Computed values

r2SCAN on r2SCAN+rVV10 geometries gives a Cl atom (in Cl2P; bonded to P; one of 2 alike) of reacted PCl3 (split into Cl2P (on Si) and Cl (on Si)) on OH/H-terminated Si(100)-(2×1) (one of each per dimer, all OH on the same side of the dimer row) (adsorbed at an areal density of 0.85/nm²) (remark: the surface is metastable, as it has a lower form; other products may be lower) a ground-state Bader charge of Cl of -0.54 e, a QTAIM charge of Cl in the presence of the core hole, including the hole's charge of 0.08 e, a gain in QTAIM electron population of the adsorbate due to the core hole (exaggerates the charge transfer) of 0.32 and a max–min spread in initial-state Cl 2p3/2 chemical shifts among like atoms of 0.07 eV.
r2SCAN on r2SCAN+rVV10 geometries predicts that a Cl atom (in Cl2P; bonded to P, and to Zr of the surface; one of 2 alike) of reacted PCl3 (split into Cl2P (on O and Zr) and Cl (on Zr)) on bare m-ZrO2(-111) surface (adsorbed at an areal density of 0.75/nm²) (remark: other products may be lower) has a ground-state Bader charge of Cl of -0.52 e, a QTAIM charge of Cl in the presence of the core hole, including the hole's charge of 0.09 e, a gain in QTAIM electron population of the adsorbate due to the core hole (exaggerates the charge transfer) of 0.23 and a max–min spread in initial-state Cl 2p3/2 chemical shifts among like atoms of 0.12 eV.
r2SCAN on r2SCAN+rVV10 geometries gives a Cl atom (in Cl2OV; bonded to V; one of 2 alike) of the adsorbed product of the step N-H* + VOCl3 → N-VOCl2* + HCl on β-Si3N4(0001) (6.0 NH2/nm², 6.0 NH/nm²) (adsorbed at an areal density of 0.67/nm²) (remark: the product may have lower forms; less sure, as electrons probably drifted into a level that the hole pulls down) a QTAIM charge of Cl in the presence of the core hole, including the hole's charge of 0.09 e and a gain in QTAIM electron population of the adsorbate due to the core hole (exaggerates the charge transfer) of 0.31.
r2SCAN on r2SCAN+rVV10 geometries predicts that a Cl atom (bonded to Mo, and to Ti of the surface) of intact adsorbed MoO2Cl2 on hydroxylated anatase TiO2(001), with 4.7 terminal OH per nm² (coverage 0.78 per nm²) (remark: the real surface's full reconstruction is left out) has a ground-state Bader charge of Cl of -0.61 e, a QTAIM charge of Cl in the presence of the core hole, including the hole's charge of 0.05 e and a gain in QTAIM electron population of the adsorbate due to the core hole (exaggerates the charge transfer) of 0.21.